Formula, System, Theory, Remark, C_Q (e²qQ/h) of ¹⁷O [MHz]
amorphous form of InGaZnO₄, "O atom (bonded to 1 Ga and 2 Zn; 3.47 Å from the defect) at an O vacancy holding two H (charge +2; as one H on metal and a hydroxyl; the missing O was bonded to 1 Ga and 3 Zn; nearest metals Zn at 1.8 Å, Zn at 1.9 Å, Zn at 2.7 Å, Ga at 3.1 Å and In at 3.4 Å)", LAK on r2SCAN geometries, such values missed their lab check; a learned potential made the glass, -3.00